Computed values

Q: What does r2SCAN+rVV10 give for a-Se-S-As (31 at.% S and 13 at.% As, balance Se) (remark: a learned potential made the glass; this method failed its lab check; its conductivities tend to be low)?
A: The Allen-Feldman thermal conductivity (600 K) is 0.134 W/(m K).

Task: estimate the DFT-HSE06 result for a F atom occupying a N site in a-Si3N4 (site-averaged) (remark: this method failed its lab check in oxides; a learned potential made the glass; only 2 of 6 sites gave a value).
Answer: effective correlation energy U (charge +1) -1.86 eV

Task: estimate the DFT-r2SCAN result for Zr-P-Ta-Cu metallic glass (20 at.% P, 19 at.% Ta and 10 at.% Cu, balance Zr) (remark: a learned potential made the glass; this method failed its lab check).
Answer: total thermal conductivity (600 K) 8.38 W/(m K)

Q: What does r2SCAN+rVV10 give for a-B-N (27 at.% N, balance B, ρ = 2.450 g/cm³) (remark: a learned potential made the glass; this method failed its lab check; its conductivities tend to be low)?
A: The Allen-Feldman thermal conductivity at 300 K is 1.73 W/(m K) and the thermal diffusivity at 300 K is 0.722 mm²/s.